First-principles data

SrAl$_{2}$SnO$_{6}$ (R32), P = 7.5 GPa by DFT (PBEsol) => a-axis length 5.204 Å, lattice constant c 12.78 Å, calculated density 5.923 g/cc, mean nearest-neighbour distance 1.939 Å, Sr-site bond length averaged over the 12 nearest neighbours 2.634 Å
Ta$_{2}$O$_{5}$ (Pmmn) by r2SCAN meta-GGA => a-axis length 3.836 Å, lattice constant b 13.00 Å, lattice constant c 3.876 Å, calculated density 7.590 g/cc; vs experiment: Ta2O5 (rhombic): density 8.2 g/cm³
VTaO$_{4}$ (I$\bar{4}$m2), FM by DFT (PBEsol) => a-axis length 3.873 Å, lattice constant c 9.656 Å, calculated density 6.784 g/cc, mean nearest-neighbour distance 1.975 Å
AuCuSn2 (P-31m), +1.2% uniaxial strain along [1-100] by DFT (PBEsol) => a-axis length 7.411 Å, lattice constant c 5.234 Å, calculated density 10.07 g/cc, mean nearest-neighbour distance 2.683 Å, shortest Sn–neighbor distance in the first coordination shell 2.746 Å, maximum first-shell bond length around tin 2.844 Å
Pt$_{3}$SSe$_{5}$, 2D form by DFT-LDA => a-axis length 3.638 Å, lattice constant b 18.91 Å, mean nearest-neighbour distance 2.440 Å, thickness between the outermost atoms 2.694 Å
SrHfO$_{3}$ (P4/mbm), biaxially strained by -3% in the (110) plane by DFT (PBEsol) => a-axis length 5.683 Å, lattice constant c 4.017 Å, calculated density 8.050 g/cc, mean nearest-neighbour distance 2.135 Å, shortest O–neighbor distance in the first coordination shell 2.008 Å, maximum first-shell bond length around oxygen 2.098 Å; vs experiment: unstrained SrHfO3 (perovskite): density 7.74 g/cm³ (from unit-cell volume)
RuW2NbO8 (Cmmm), at 3 GPa by DFT (PBEsol) => a-axis length 6.838 Å, lattice constant b 6.885 Å, lattice constant c 5.563 Å, calculated density 8.745 g/cc, mean nearest-neighbour distance 1.966 Å, shortest Ru–neighbor distance in the first coordination shell 1.936 Å
Cd$_{4}$S$_{3}$Se (P$\bar{4}$3m) by DFT (PBE) => a-axis length 5.999 Å, calculated density 4.806 g/cc, mean nearest-neighbour distance 2.588 Å, shortest Cd–neighbor distance in the first coordination shell 2.578 Å, maximum first-shell bond length around cadmium 2.659 Å
Sr$_{2}$Eu$_{2}$Pd$_{7}$Sn$_{9}$ (P$\bar{4}$m2) by PBE+U => a-axis length 4.630 Å, lattice constant c 22.73 Å
Nd$_{2}$MnIr$_{3}$Si$_{4}$ (P$\bar{4}$m2) by DFT (PBE) => a-axis length 4.094 Å, lattice constant c 10.21 Å
H2TeO4 (P212121), -0.75% biaxial strain in the (001) plane by r²SCAN+D3(BJ) => a-axis length 4.611 Å, lattice constant b 7.634 Å, lattice constant c 8.645 Å, calculated density 4.226 g/cc, mean nearest-neighbour distance 1.323 Å, shortest H–neighbor distance in the first coordination shell 0.986 Å
Mo2PtAg (Pmm2), +1% uniaxial strain along [001] by DFT (PBE) => a-axis length 2.739 Å, lattice constant b 4.546 Å, lattice constant c 5.105 Å, calculated density 12.92 g/cc, mean nearest-neighbour distance 2.739 Å, shortest Pt–neighbor distance in the first coordination shell 2.739 Å
CoFeB (Ima2), biaxially strained by +1.6% in the (001) plane by DFT (PBEsol) => a-axis length 4.213 Å, lattice constant b 5.056 Å, lattice constant c 4.904 Å, calculated density 7.985 g/cc, mean nearest-neighbour distance 2.115 Å, shortest B–neighbor distance in the first coordination shell 2.106 Å
SnGe2STe2 (Cm), -1% uniaxial strain along [010] by DFT (PBE) => a-axis length 7.682 Å, lattice constant b 4.163 Å, lattice constant c 10.36 Å, calculated density 5.533 g/cc, mean nearest-neighbour distance 2.717 Å, shortest Sn–neighbor distance in the first coordination shell 2.744 Å
CdSiMoO$_{6}$ (P312), +1.2% strain applied along the [1$\bar{1}$00] axis by DFT (PBEsol) => a-axis length 4.971 Å, lattice constant c 4.773 Å, calculated density 5.453 g/cc, mean nearest-neighbour distance 1.862 Å, shortest Cd–neighbor distance in the first coordination shell 2.304 Å, maximum first-shell bond length around cadmium 2.331 Å
TiPdSi$_{2}$ (Pmn2$_{1}$), +0.5% strain applied along the [001] axis by DFT (PBEsol) => a-axis length 3.906 Å, lattice constant b 5.712 Å, lattice constant c 5.067 Å, calculated density 6.182 g/cc, mean nearest-neighbour distance 2.527 Å, shortest Si–neighbor distance in the first coordination shell 2.506 Å